Crystal	Symmetry	Case	Theory	Result
CaKO<sub>4</sub>RbSn	P2/m, monoclinic	-	PBEsol+D3	volume 15.0 Å³/atom
AsBa<sub>2</sub>SbZn	P2<sub>1</sub>/m, monoclinic	-	HSE06	volume 35.5 Å³/atom
ZrPS	P4/nmm	-	PBEsol	resistivity times mean free path, ρλ (along c) 49.83 10⁻¹⁶ Ω m²
Fe3Al	Fm-3m	+2% biaxial strain in the (001) plane, other dimensions held	SevenNet-0 (machine-learned potential)	lowest optical phonon at the zone centre (negative if imaginary) 149.8 cm⁻¹